Relaxed structures from a DFT study of As substituting for Si at the coincidence interface of tetragonal MoSi2(110) with N-terminated wurtzite AlN(000-1)

They can include metastable forms and reference structures, such as a clean host or a free molecule. Learned potentials proposed many of the starting structures, and made any amorphous part.

A slab (Al36AsMo27N36Si53, net moment 3.1 μB), relaxed in r2SCAN with the first 30 atoms held:
153
Lattice="9.0347 0 0 4.4959 7.8367 0 0 0 37.78" pbc="T T F"
N 1.298 1.207 13.974
N 8.833 3.816 14.021
N 7.306 6.453 14.024
N 4.281 1.218 14.091
N 7.326 1.229 14.098
N 2.79 3.796 14.084
N 5.795 3.817 14.109
N 4.314 6.432 14.093
N 10.301 6.428 14.138
Al 2.757 0.34 14.695
Al 8.858 0.356 14.735
Al 10.304 2.911 14.682
Al 5.811 0.359 14.801
Al 4.296 2.95 14.805
Al 7.338 2.995 14.759
Al 8.756 5.531 14.757
Al 5.85 5.563 14.759
Al 11.84 5.551 14.793
Si 12.154 7.495 17.202
Mo 0.936 0.997 17.265
Si 7.702 2.291 17.278
Si 9.954 3.616 17.256
Mo 7.682 4.904 17.3
Si 5.426 6.222 17.276
Si 9.951 6.218 17.268
Si 7.698 7.517 17.259
Mo 5.437 1.001 17.413
Si 3.211 2.314 17.371
Si 5.39 3.575 17.36
Mo 3.178 4.898 17.41
As 11.82 7.307 5.327
N 5.946 0.24 6.488
N 8.658 0.244 6.492
N 2.793 0.319 6.535
N 10.299 2.957 6.525
N 11.8 5.731 6.488
N 5.76 5.562 6.641
N 7.29 2.922 6.662
N 4.299 2.952 6.664
N 8.803 5.561 6.809
Al 4.329 1.135 6.946
Al 1.256 1.194 6.884
Al 2.735 3.88 6.942
Al 8.801 3.755 7.088
Al 5.844 3.853 7.115
Al 7.231 6.451 7.083
Al 7.303 1.266 7.267
Al 4.336 6.394 7.262
Al 10.3 6.429 7.314
N 1.256 1.188 8.928
N 4.344 1.199 8.936
N 2.803 3.861 8.936
N 8.811 3.832 9.045
N 7.31 6.425 9.042
N 7.309 1.201 9.122
N 5.8 3.82 9.059
N 4.28 6.432 9.12
N 10.323 6.44 9.146
Al 2.798 0.353 9.53
Al 10.335 2.94 9.53
Al 4.289 2.945 9.581
Al 8.833 0.343 9.676
Al 5.796 0.353 9.717
Al 7.307 2.964 9.657
Al 11.826 5.543 9.714
Al 5.808 5.553 9.655
Al 8.796 5.556 9.675
N 2.812 0.348 11.476
N 4.293 2.946 11.522
N 10.337 2.954 11.476
N 5.805 0.34 11.611
N 8.818 0.335 11.569
N 7.306 2.953 11.568
N 5.799 5.557 11.567
N 8.815 5.566 11.568
N 11.819 5.556 11.609
Al 1.307 1.216 12.079
Al 8.831 3.817 12.125
Al 7.306 6.45 12.127
Al 4.288 1.218 12.17
Al 7.321 1.22 12.193
Al 2.792 3.803 12.165
Al 5.795 3.817 12.17
Al 4.302 6.432 12.19
Al 10.306 6.43 12.224
Si 4.324 0.341 19.537
Si 8.852 0.349 19.48
Si 2.035 1.634 19.533
Si 6.562 1.639 19.539
Mo 8.826 2.95 19.544
Si 6.575 4.263 19.536
Si 11.087 4.261 19.535
Si 4.292 5.558 19.535
Si 8.803 5.553 19.5
Mo 6.557 6.869 19.544
Mo 4.304 2.948 19.616
Mo 11.078 6.871 19.569
Mo 0.924 0.99 21.813
Mo 5.444 0.991 21.832
Si 3.187 2.3 21.818
Si 7.712 2.303 21.801
Si 5.428 3.598 21.819
Si 9.937 3.595 21.798
Mo 3.173 4.909 21.825
Mo 7.693 4.91 21.818
Si 5.444 6.226 21.796
Si 9.958 6.223 21.794
Si 7.674 7.514 21.796
Si 12.19 7.516 21.79
Si 11.082 4.256 24.05
Si 4.29 5.556 24.046
Si 4.327 0.345 24.071
Si 8.843 0.349 24.059
Si 2.042 1.639 24.076
Si 6.557 1.637 24.076
Mo 8.827 2.942 24.084
Mo 4.306 2.956 24.088
Si 6.581 4.261 24.072
Si 8.803 5.553 24.069
Mo 6.558 6.879 24.075
Mo 11.073 6.862 24.078
Mo 5.449 0.989 26.326
Mo 3.164 4.902 26.314
Mo 7.691 4.91 26.333
Si 5.481 6.24 26.266
Si 9.932 6.222 26.326
Si 12.186 7.521 26.318
Mo 0.938 0.989 26.365
Si 3.205 2.294 26.358
Si 7.71 2.303 26.359
Si 5.444 3.593 26.362
Si 9.934 3.595 26.361
Si 7.691 7.515 26.387
Si 4.353 5.614 28.293
Si 8.742 0.4 28.594
Si 2.045 1.553 28.616
Si 6.51 1.659 28.593
Mo 4.302 2.951 28.58
Mo 8.843 2.998 28.612
Si 11.046 4.384 28.552
Mo 6.549 6.852 28.635
Mo 11.062 6.878 28.558
Si 4.367 0.323 28.685
Si 6.583 4.232 28.672
Si 8.76 5.554 28.664
Mo 2.486 3.111 30.556
Mo 4.125 5.333 30.558
Mo 0.62 0.913 30.746
Si 3.125 0.524 30.82
Si 10.642 5.568 30.926
Si 11.951 7.572 30.88
Si 9.132 3.587 31.031
Si 6.243 6.513 31.232
